Computed values

Crystal & Symmetry & Case & Method & Atomic volume [Å^3/atom] \\
\hline
Al$_{2}$PAs & R3m & (11-20) biaxial strain, ε = +2.25% & GFN1-xTB (tight binding) & 22 \\
TaSiC2 & P3m1 & +0.5% biaxial strain in the (10-10) plane & SevenNet-l3i5 (machine-learned potential) & 12 \\